{"compound": "(101̄0) Mg₃RhAl₃Si₂ surface", "space_group": "P6̄2m, #189", "system": "thickness t = 5.8 Å", "method": "DFT-PBEsol", "remark": "doubtful", "work function [eV]": 4.2}
{"compound": "PdW15", "space_group": "R-3m", "system": "close pair", "method": "GFN1-xTB (tight binding)", "remark": "doubtful: it includes the strain energy of another functional's geometry", "interaction energy of the pair (negative for attraction) [eV]": -0.101}
{"compound": "(110) ordered CoIn₀.₂Al₀.₈ surface", "space_group": "P4/mmm, #123", "system": "thickness t = 6.0 Å", "method": "DFT (LDA)", "work function [eV]": 4.9}
{"compound": "ordered Hf₀.₇₅Zr₀.₂₅S₀.₂₅Se₁.₇₅", "space_group": "P3m1, #156", "system": "Te_Se (site 7 of 7), substituted fraction x = 1/21", "method": "r2SCAN+D3(BJ)", "substitution energy [eV]": 0.9}
{"compound": "RhIn₄", "space_group": "P2/m, #10", "system": "In_Rh⁰, In-rich limit, 30-atom supercell", "method": "DFT-r2SCAN", "formation energy [eV]": 0.5}
{"compound": "(010) ordered Cd₀.₂Hg₀.₈Se₀.₂Te₀.₈ surface", "space_group": "Imm2, #44", "system": "thickness t = 4.6 Å", "method": "HISS", "ionization potential [eV]": 5.8}
{"compound": "YSc3Al2N6", "space_group": "P2/m", "system": "neutral Al vacancy, 24-atom cell, from the pure elements", "method": "MS1", "remark": "doubtful: it includes the strain energy of another functional's geometry", "formation energy [eV]": 6.0}
{"compound": "Sn₄PtS₉Se", "space_group": "P3m1, #156", "method": "r2SCAN+D3(BJ)", "calculated widest gap near the Fermi level [eV]": 1.069, "calculated gap between filled and empty levels [eV]": 1.069}